{"formula": "methylated amorphous SiO₂ as a model for SiOCH, with 2.8 Si–CH₃ nm⁻² and 1.4 OH nm⁻²", "case": "reaction O-H* + RuCpEt(CO)2 → O-Ru(C5H5)(CO)2* + C2H6 (RuCpEt(CO)2 = dicarbonyl(cyclopentadienyl)(ethyl)ruthenium), lateral cell area: 1.45 nm²", "xc": "r2SCAN+rVV10", "remark": "one patch of a glass that a learned potential made; the slab may have a lower form", "H-C distance at the transition state (a bond that the reaction forms) [Å]": 1.22, "Ru-O distance at the transition state (a bond that the reaction forms) [Å]": 2.93, "O-H distance at the transition state (a bond that the reaction breaks) [Å]": 1.61, "Ru-C distance at the transition state (a bond that the reaction breaks) [Å]": 2.43, "lower bound on the transition state's imaginary frequency [cm-1]": 250}